Computed values

According to HSE06, a C-for-O substitution (C_O) in baddeleyite-type HfO2 (at the O site with 3 Hf neighbors (average distance 2.08 Å), spin moment 0 μB in the +2 charge state and 1 μB in the +1 charge state, with the +2 charge state in a metastable structure) (remark: one charge is never the lowest (negative U); the spin is unsure; a lower electronic state was found; the host also self-traps holes; such values missed their lab check) has an emission width at 0 K (hole capture at charge +1) of 0.55 eV.